DFT results

cubic CaYIr<sub>4</sub> (space group F-43m, No. 216) by HISS -> theoretical band gap 0.0 eV
orthorhombic ordered CaS<sub>0.25</sub>Se<sub>0.75</sub> (space group Cmmm, No. 65), -2.4% (001) biaxial strain by DD-RSH-CAM -> theoretical smallest direct gap 3.462 eV
tetragonal TaTi<sub>2</sub>Mo<sub>3</sub> (space group P4/mmm, No. 123) by HSE (remark: without LO-TO splitting) -> highest-frequency Γ mode without LO–TO splitting 256 1/cm
orthorhombic HRhS<sub>2</sub> (space group Pmn2<sub>1</sub>, No. 31), -1% (010) biaxial strain by HSE06+D3 -> V/N 16 Å³/atom
triclinic ordered MnAs<sub>1.5</sub>P<sub>2.5</sub> (space group P1, No. 1) by GGA-PBEsol -> frequency of the lowest Γ-point optical mode (negative values denote imaginary frequencies) 122.1 1/cm
tetragonal LaScO<sub>2</sub>Te (space group I4mm, No. 107) by DFT-LDA -> theoretical smallest direct gap 1.647 eV
monoclinic SO<sub>3</sub> (space group P2<sub>1</sub>/c, No. 14), +3% [001]/[010] shear strain by HSE06+D3(BJ) -> theoretical band gap 7.8 eV
Cu (space group Fm-3m), +3.6% shear strain between [001] and [110] by HSEsol -> mean density of states in a window of roughly ±0.2 eV centred on E<sub>F</sub> 0.224 states/eV per atom, avg. Fermi velocity v<sub>F</sub> 14.51 10⁵ m/s, E(ε) − E(0) 2.384 meV/atom, shear stress σ<sub>s</sub> 2.163 GPa